First-principles data

gaseous In(allyl)3, name: tris(allyl)indium; binary-encounter-Bethe (BEB) theory on Hartree-Fock orbitals with an ωB97M-V threshold (remark: not checked against measurements); electron-impact ionisation rate coefficient for Maxwellian electrons at kT = 2 eV 1.3e-15 m³/s; electron-impact ionisation rate coefficient for Maxwellian electrons at kT = 3 eV 8e-15 m³/s; electron-impact ionisation rate coefficient for Maxwellian electrons at kT = 5 eV 4.2e-14 m³/s; electron-impact ionisation rate coefficient for Maxwellian electrons at kT = 10 eV 2e-13 m³/s
gaseous InMe(SiH3), name: methyl(silyl)indium; binary-encounter-Bethe (BEB) theory on Hartree-Fock orbitals with an ωB97M-V threshold (remark: not checked against measurements); electron-impact ionisation rate coefficient for Maxwellian electrons at kT = 2 eV 1e-15 m³/s; electron-impact ionisation rate coefficient for Maxwellian electrons at kT = 3 eV 5.3e-15 m³/s; electron-impact ionisation rate coefficient for Maxwellian electrons at kT = 5 eV 2.5e-14 m³/s; electron-impact ionisation rate coefficient for Maxwellian electrons at kT = 10 eV 1e-13 m³/s
gaseous NiMe2, name: dimethylnickel; binary-encounter-Bethe (BEB) theory on Hartree-Fock orbitals with an ωB97M-V threshold (remark: not checked against measurements; its ionization threshold is unsure; Hartree-Fock's electronic state may differ from DFT's; a ground state's spin is unsure); electron-impact ionisation rate coefficient for Maxwellian electrons at kT = 2 eV 2.7e-16 m³/s; electron-impact ionisation rate coefficient for Maxwellian electrons at kT = 3 eV 2e-15 m³/s; electron-impact ionisation rate coefficient for Maxwellian electrons at kT = 5 eV 1.3e-14 m³/s; electron-impact ionisation rate coefficient for Maxwellian electrons at kT = 10 eV 6.5e-14 m³/s
gaseous SiCl(OH)2, name: chlorodihydroxosilicon; binary-encounter-Bethe (BEB) theory on Hartree-Fock orbitals with an ωB97M-V threshold (remark: not checked against measurements); electron-impact ionisation rate coefficient for Maxwellian electrons at kT = 2 eV 2.3e-16 m³/s; electron-impact ionisation rate coefficient for Maxwellian electrons at kT = 3 eV 1.7e-15 m³/s; electron-impact ionisation rate coefficient for Maxwellian electrons at kT = 5 eV 1.1e-14 m³/s; electron-impact ionisation rate coefficient for Maxwellian electrons at kT = 10 eV 5.7e-14 m³/s
gaseous Co(tmeda), name: (tetramethylethylenediamine)cobalt; binary-encounter-Bethe (BEB) theory on Hartree-Fock orbitals with an ωB97M-V threshold (remark: not checked against measurements; its ionization threshold is unsure; Hartree-Fock's electronic state may differ from DFT's; a ground state's spin is unsure); electron-impact ionisation rate coefficient for Maxwellian electrons at kT = 2 eV 6.6e-15 m³/s; electron-impact ionisation rate coefficient for Maxwellian electrons at kT = 3 eV 2e-14 m³/s; electron-impact ionisation rate coefficient for Maxwellian electrons at kT = 5 eV 6e-14 m³/s; electron-impact ionisation rate coefficient for Maxwellian electrons at kT = 10 eV 2.1e-13 m³/s
gaseous InMe(NHtBu), name: (tert-butylamido)(methyl)indium; binary-encounter-Bethe (BEB) theory on Hartree-Fock orbitals with an ωB97M-V threshold (remark: not checked against measurements); electron-impact ionisation rate coefficient for Maxwellian electrons at kT = 2 eV 9.1e-16 m³/s; electron-impact ionisation rate coefficient for Maxwellian electrons at kT = 3 eV 5.3e-15 m³/s; electron-impact ionisation rate coefficient for Maxwellian electrons at kT = 5 eV 2.9e-14 m³/s; electron-impact ionisation rate coefficient for Maxwellian electrons at kT = 10 eV 1.4e-13 m³/s
gaseous Ga(NH2)2, name: diamidogallium; binary-encounter-Bethe (BEB) theory on Hartree-Fock orbitals with an ωB97M-V threshold (remark: not checked against measurements); electron-impact ionisation rate coefficient for Maxwellian electrons at kT = 2 eV 3.9e-16 m³/s; electron-impact ionisation rate coefficient for Maxwellian electrons at kT = 3 eV 2.5e-15 m³/s; electron-impact ionisation rate coefficient for Maxwellian electrons at kT = 5 eV 1.3e-14 m³/s; electron-impact ionisation rate coefficient for Maxwellian electrons at kT = 10 eV 6e-14 m³/s
gaseous TiCpMe2, name: (cyclopentadienyl)dimethyltitanium; binary-encounter-Bethe (BEB) theory on Hartree-Fock orbitals with an ωB97M-V threshold (remark: not checked against measurements; Hartree-Fock's electronic state may differ from DFT's); electron-impact ionisation rate coefficient for Maxwellian electrons at kT = 2 eV 1.4e-15 m³/s; electron-impact ionisation rate coefficient for Maxwellian electrons at kT = 3 eV 7.5e-15 m³/s; electron-impact ionisation rate coefficient for Maxwellian electrons at kT = 5 eV 3.7e-14 m³/s; electron-impact ionisation rate coefficient for Maxwellian electrons at kT = 10 eV 1.6e-13 m³/s
gaseous CHF2I, name: difluoroiodomethane; binary-encounter-Bethe (BEB) theory on Hartree-Fock orbitals with an ωB97M-V threshold (remark: not checked against measurements); electron-impact ionisation rate coefficient for Maxwellian electrons at kT = 2 eV 3.3e-16 m³/s; electron-impact ionisation rate coefficient for Maxwellian electrons at kT = 3 eV 2.4e-15 m³/s; electron-impact ionisation rate coefficient for Maxwellian electrons at kT = 5 eV 1.4e-14 m³/s; electron-impact ionisation rate coefficient for Maxwellian electrons at kT = 10 eV 6.3e-14 m³/s
gaseous RuMe(CO)2, name: dicarbonyl(methyl)ruthenium; binary-encounter-Bethe (BEB) theory on Hartree-Fock orbitals with an ωB97M-V threshold (remark: not checked against measurements; Hartree-Fock's electronic state may differ from DFT's); electron-impact ionisation rate coefficient for Maxwellian electrons at kT = 2 eV 3.6e-16 m³/s; electron-impact ionisation rate coefficient for Maxwellian electrons at kT = 3 eV 2.7e-15 m³/s; electron-impact ionisation rate coefficient for Maxwellian electrons at kT = 5 eV 1.7e-14 m³/s; electron-impact ionisation rate coefficient for Maxwellian electrons at kT = 10 eV 8.8e-14 m³/s
gaseous MoCpMe2, name: (cyclopentadienyl)dimethylmolybdenum; binary-encounter-Bethe (BEB) theory on Hartree-Fock orbitals with an ωB97M-V threshold (remark: not checked against measurements; Hartree-Fock's electronic state may differ from DFT's; a ground state's spin is unsure); electron-impact ionisation rate coefficient for Maxwellian electrons at kT = 2 eV 1e-15 m³/s; electron-impact ionisation rate coefficient for Maxwellian electrons at kT = 3 eV 6.3e-15 m³/s; electron-impact ionisation rate coefficient for Maxwellian electrons at kT = 5 eV 3.5e-14 m³/s; electron-impact ionisation rate coefficient for Maxwellian electrons at kT = 10 eV 1.6e-13 m³/s
gaseous AsOBr, name: bromooxoarsenic; binary-encounter-Bethe (BEB) theory on Hartree-Fock orbitals with an ωB97M-V threshold (remark: not checked against measurements); electron-impact ionisation rate coefficient for Maxwellian electrons at kT = 2 eV 1.9e-16 m³/s; electron-impact ionisation rate coefficient for Maxwellian electrons at kT = 3 eV 1.7e-15 m³/s; electron-impact ionisation rate coefficient for Maxwellian electrons at kT = 5 eV 1.1e-14 m³/s; electron-impact ionisation rate coefficient for Maxwellian electrons at kT = 10 eV 6e-14 m³/s